LiLa4NiO8 (space group Cmmm), (131) surface, ending in half a plane of O over 2 La, from the bulk band edges
functional: r2SCAN+U
E_vac − E_CBM: 3.44 eV

Cd3SeS2 (space group Fdd2), H_{i} center
functional: DFT-HSE06
transition level ε(+/0) measured from the VBM: 1.87 eV
donor ionization energy (+/0): 0.02 eV

Bi4Ti4Hf(100) surface (space group I4/m), outermost layer Bi, subsurface Ti
functional: DFT-r2SCAN
site-projected magnetic moment of the outermost Ti atoms: 0.59 μB
site-projected magnetic moment of the outermost Hf atoms: 0.29 μB

Cu3RuY4 (space group P4/mmm)
functional: DFT-r2SCAN
E_f: -0.27 eV/atom